Formula  Symmetry  Functional  Remark  Energy of mixing from Nb3Al and Nb3In in the Pm-3n structure [meV/atom]
Nb6AlIn  Pm-3  PBE  doubtful: the cell and its end members may not have kept one structure  1.217